1. ThCr2Si2-type NpFe2Ge2, (100) facet, 4.0 Å film: LDA magnetic moment per atom 0.21 Bohr magnetons per atom
2. Heusler MnPd2In, (110) facet, 8.9 Å film: AM05 magnetic moment per atom 1.11 Bohr magnetons per atom
3. CoAs2O6 (space group P-31m), (10-11) facet, 12.1 Å film: PBEsol (remark: not the ground state) magnetic moment per atom 0.33 Bohr magnetons per atom
4. CrPd2Au6 (space group C2/m): WC (remark: not the ground state) magnetic moment per atom 0.45 Bohr magnetons per atom
5. RhCo3 (space group Pm-3m), (311) facet, 6.5 Å film: PBEsol magnetic moment per atom 1.59 Bohr magnetons per atom
6. Sc3RhCo2 (space group P4/mmm), (101) facet, 5.9 Å film: HSE06 magnetic moment per atom 0.27 Bohr magnetons per atom
7. V3PO7, (11-20)-oriented film, about 8 Å thick (on the ordered crystal's own axes), with Ti for the outermost V: PBEsol magnetic moment per atom 0.45 Bohr magnetons per atom
8. TaMnPt2 (space group I4/mmm), (100) facet, 5.8 Å film: HSE06 magnetic moment per atom 0.82 Bohr magnetons per atom